First-principles data

At the DFT (PBE) level, a (11-20) slab of ScLuO3 [P3m1] (6.9 Å film) (remark: doubtful: it includes the strain energy of another functional's geometry) shows a surface energy γ of 1.32 J m⁻². At the DFT (r2SCAN) level, the (010) surface of Cd3HgZnTe5 [Cm] (4.5 Å film) (remark: doubtful: it includes the strain energy of another functional's geometry) shows a surface energy γ of 0.20 J m⁻².